First-principles data

Q: What does PBE0-D3(BJ)//ωB97X-D3(BJ) give for gaseous IrF (name: iridium monofluoride) (remark: not checked against measurements; includes a large, rough spin-orbit shift)?
A: The IE_v is 9.39 eV, the adiabatic ionization energy (AIE) is 9.34 eV, the vertical electron affinity (VEA) is 1.58 eV, the EA_ad is 1.73 eV and the vertical detachment energy of the anion is 2.02 eV.

Q: What does HSE06 hybrid DFT give for a vacancy on the Ga sublattice in wurtzite GaN (charge -2, spin 1/2, about Cs symmetry, nucleus: N with 4 Ga at 1.94 to 1.96 Å, 2.97 Å from the atom with the most spin, mean of 2 alike)?
A: The ¹⁴N isotropic hyperfine coupling constant is 4.97 MHz, the b(¹⁴N) in A∥ = a + 2b is 2.00 MHz, the CQ(¹⁴N) is -0.05 MHz, the integrated spin magnetization in the atom's Voronoi volume is 0.035 electrons, the s contribution to the site's PAW-sphere spin magnetisation is 0.002 electrons and the integrated p spin density inside the atomic PAW sphere is 0.025 electrons.